Calculated properties

Crystal & Symmetry & System & Functional & Remark & Change in net magnetisation [μB] \\
\hline
Mg2RhPd & Fm-3m & neutral Pd vacancy, Pd-rich & r2SCAN meta-GGA & ends as Rh on Pd's site beside a vacancy of Rh & 0.0 \\